{"compound": "AgGa2Ta", "space_group": "P4/mmm, #123", "method": "PBEsol", "N(E) within ~0.2 eV of EF [states/eV per atom]": 0.296, "average Fermi velocity [10⁵ m/s]": 6.249, "G_Hill [GPa]": 57.93, "Young's modulus (Voigt–Reuss–Hill average) [GPa]": 154.1, "C11 [GPa]": 205.5, "C12 [GPa]": 131.6}
{"compound": "Fe7InN2", "space_group": "Fm-3m, #225", "system": "(001) in-plane biaxial strain of +1.5%, no out-of-plane cell relaxation", "method": "PBEsol", "remark": "doubtful", "⟨σ∥⟩ (tension positive) [GPa]": 4.720}
{"compound": "MgPd3", "space_group": "Pmmn, #59", "system": "at 6 gigapascals", "method": "r²SCAN", "V/N [Å^3/atom]": 14.7}
{"compound": "FeNiPdPt", "space_group": "Pmm2, #25", "system": "ε_biax = -2.4% in the (100) plane", "method": "PBEsol", "magnetic moment per atom [Bohr magnetons per atom]": 1.16}
{"compound": "Co4GePtRu2Si4", "space_group": "I4mm, #107", "method": "PBEsol", "N(E) within ~0.4 eV of EF [states/eV per atom]": 0.679, "spin polarisation in the vicinity of the Fermi level [%]": -7.77, "largest local spin magnetic moment μ_spin [μB]": 0.626}
{"compound": "C2HfSi", "space_group": "P-4m2, #115", "method": "PET-MAD-S 1.6 (machine-learned potential)", "C44 [GPa]": 63.80, "ν_VRH": 0.338, "longitudinal wave speed cL in a polycrystal [km/s]": 5.827, "vt (polycrystal) [km/s]": 2.884, "Debye temperature from elastic constants [K]": 411.5}
{"compound": "F6HgNi", "space_group": "R-3, #148", "method": "r²SCAN", "lattice parameter a [Å]": 4.986, "lattice parameter c [Å]": 13.98, "crystal density [g/cm^3]": 6.181, "avg. NN distance rNN [Å]": 1.850}
{"compound": "In4Hf3PbTe4", "space_group": "Pm", "method": "r²SCAN+D3(BJ)", "Hf-site bond length averaged over the 4 nearest neighbours [Å]": 3.013}
{"compound": "HS2V", "space_group": "R3m, #160", "system": "+1% [1-100] uniaxial strain", "method": "HSE06+D3", "calculated lowest direct bandgap [eV]": 2.989, "harmonic mean of the directional hole effective masses [mₑ]": 1.321, "E_strained − E_unstrained [meV/atom]": 0.824, "stress along the uniaxial loading direction (positive for tension) [GPa]": 2.071}
{"compound": "half-Heusler GePtTi", "method": "PBEsol", "CBM effective mass [mₑ]": 0.54}
{"compound": "Cu4Ir3Ta3", "space_group": "P3m1, #156", "method": "r²SCAN-L", "N(E) within ~0.2 eV of EF [states/eV per atom]": 0.922}
{"compound": "Fe2Ga5InY8", "space_group": "I4/mmm, #139", "system": "lattice parameters set to Sc8Fe2InGa5 values", "method": "r²SCAN", "avg. NN distance rNN [Å]": 2.841, "average distance from the Y site to its first coordination shell [Å]": 3.032}
{"compound": "Nb2Si6Ta", "space_group": "C222, #21", "method": "LDA", "N(E) within ~0.4 eV of EF [states/eV per atom]": 0.317}
{"compound": "AgLiSi2", "space_group": "P-6m2, #187", "method": "r²SCAN", "remark": "without LO-TO splitting", "maximum zone-center phonon frequency (no LO-TO splitting) [cm⁻¹]": 682}
{"compound": "O7Sc2Sn2", "space_group": "C2/m, #12", "method": "LAK", "remark": "doubtful", "harmonic mean of the directional hole effective masses [mₑ]": 2.477}
{"compound": "Al4Sb3Se", "space_group": "Cmmm, #65", "method": "MACE-MPA-0 (machine-learned potential)", "lowest ω_opt(Γ) (< 0 if imaginary) [cm⁻¹]": -60.06}